RuGa (space group Pm-3m), slip by 1/2[11-1] on (112) / RPBE on r2SCAN geometries (remark: not checked against measurements) / unstable stacking fault energy (relaxed only along the normal): 789 mJ/m² / fault energy after the whole slip (relaxed only along the normal): 788 mJ/m²
indium monoarsenide (space group F-43m), slip by 1/2[1-10] on (111), shuffle set, p = 2×10²⁰ cm⁻³ / PBEsol on r2SCAN geometries (remark: not checked against measurements) / unstable stacking fault energy (also relaxed sideways): 660 mJ/m²
moly disilicide (space group I4/mmm), slip by 1/2[1-11] on (110), interlayer gap 2.28 Å at the cut, equibiaxial compressive strain of 2% within the slip plane / RPBE on r2SCAN geometries (remark: not checked against measurements) / unstable stacking fault energy (also relaxed sideways): 2034 mJ/m²
indium monophosphide (space group F-43m), slip by 1/2[1-10] on (111), shuffle set, p = 10×10²⁰ cm⁻³ / r2SCAN (remark: not checked against measurements) / unstable stacking fault energy (also relaxed sideways): 875 mJ/m² / fraction of the slip at the energy's maximum (also relaxed sideways): 0.5
CoSi2 (space group Fm-3m), slip by [100] on (001), between atomic planes 1.37 Å apart, under 3% tensile strain along the plane's normal, counting the work against that constant stress / PBEsol on r2SCAN geometries (remark: not checked against measurements) / unstable stacking fault energy (relaxed only along the normal): 1742 mJ/m²
AlN (space group F-43m), slip by 1/2[110] on (001), between atomic planes 1.09 Å apart / HSE06 on r2SCAN geometries (remark: not checked against measurements) / unstable stacking fault energy (relaxed only along the normal): 5530 mJ/m²
cadmium monosulfide (space group P63mc), slip by 1/3[-12-10] on (10-10), interlayer gap 2.36 Å at the cut, equibiaxial compressive strain of 2% within the slip plane / HSE06 on r2SCAN geometries (remark: not checked against measurements) / unstable stacking fault energy (relaxed only along the normal): 528 mJ/m²
BAs (space group F-43m), slip by 1/6[11-2] on (111), in the glide set, with 10×10²⁰ free electrons per cm³ / r2SCAN (remark: not checked against measurements) / unstable stacking fault energy (relaxed only along the normal): 2441 mJ/m² / fraction of the slip at the energy's maximum (relaxed only along the normal): 0.5 / greatest restoring stress (relaxed only along the normal): 43.03 GPa / fault energy after the whole slip (relaxed only along the normal): 74.7 mJ/m²
nickel disilicide (space group Fm-3m), slip by [100] on (001), interlayer gap 1.39 Å at the cut, equibiaxial compressive strain of 2% within the slip plane / RPBE on r2SCAN geometries (remark: not checked against measurements) / unstable stacking fault energy (relaxed only along the normal): 1492 mJ/m²
elemental silicon (space group Fd-3m), slip by 1/6[11-2] on (111), glide set, hole-doped to 2×10²⁰ h⁺/cm³ / PBEsol on r2SCAN geometries (remark: not checked against measurements) / unstable stacking fault energy (relaxed only along the normal): 1709 mJ/m² / fault energy after the whole slip (relaxed only along the normal): 30.7 mJ/m²
IrSi (space group Pnma), slip by [100] on (010), between atomic planes 1.63 Å apart, axes b < a < c / r2SCAN (remark: not checked against measurements) / unstable stacking fault energy (relaxed only along the normal): 1642 mJ/m² / fraction of the slip at the energy's maximum (relaxed only along the normal): 0.38 / greatest restoring stress (relaxed only along the normal): 17.75 GPa
titanium diboride (space group P6/mmm), slip by 1/3[11-2-3] on (01-11), glide plane in the 1.35 Å interlayer gap / r2SCAN (remark: not checked against measurements) / unstable stacking fault energy (relaxed only along the normal): 4548 mJ/m² / fraction of the slip at the energy's maximum (relaxed only along the normal): 0.4 / greatest restoring stress (relaxed only along the normal): 47.58 GPa